Task: estimate the r2SCAN+rVV10 result for the lithium thallium mercury iodide LiTlHg$_2$I$_6$ [R$\bar{3}$, #148].
Answer: average Bader volume of Li 4.1 Å^3, average Bader volume of Tl 32.6 Å^3, average Bader volume of Hg 30.7 Å^3 and average Bader volume of I 49.7 Å^3

Task: estimate the r2SCAN+U result for the nickel hafnium fluoride NiHfF$_6$ [Fm$\bar{3}$m, #225].
Answer: average Bader volume of Ni 8.7 Å^3, average Bader volume of Hf 9.8 Å^3 and average Bader volume of F 16.0 Å^3

Task: estimate the r2SCAN+rVV10 result for Sb$_5$O$_7$I [P$\bar{6}$2c, #190].
Answer: average Bader volume of Sb 20.8 Å^3, average Bader volume of O 14.5 Å^3 and average Bader volume of I 45.5 Å^3

Task: estimate the r2SCAN+rVV10 result for C18H17NO3S [P-1].
Answer: average Bader volume of C 9.8 Å^3, average Bader volume of H 5.9 Å^3, average Bader volume of O 14.7 Å^3, average Bader volume of N 13.6 Å^3 and average Bader volume of S 25.8 Å^3

Q: What does r2SCAN+U give for CaCo$_3$(P$_2$O$_7$)$_2$ [P2$_1$/c, #14]?
A: The average Bader volume of Ca is 12.7 Å^3, the average Bader volume of Co is 9.3 Å^3, the average Bader volume of P is 2.8 Å^3 and the average Bader volume of O is 14.0 Å^3.

Q: What does r²SCAN give for the Ca-In-Ga compound CaIn$_4$Ga$_2$ [P4/nbm, #125]?
A: The average Bader volume of Ca is 15.9 Å^3, the average Bader volume of In is 26.8 Å^3 and the average Bader volume of Ga is 24.7 Å^3.

Task: estimate the r2SCAN+rVV10 result for C$_{16}$H$_{13}$N$_3$O$_5$ [P2$_1$, #4].
Answer: average Bader volume of C 9.8 Å^3, average Bader volume of H 6.0 Å^3, average Bader volume of O 16.2 Å^3 and average Bader volume of N 8.0 Å^3

Q: What does r²SCAN give for the Ti-Fe-Ni compound Ti$_6$FeNi [I4/mmm, #139]?
A: The average Bader volume of Ti is 14.2 Å^3, the average Bader volume of Fe is 18.1 Å^3 and the average Bader volume of Ni is 17.8 Å^3.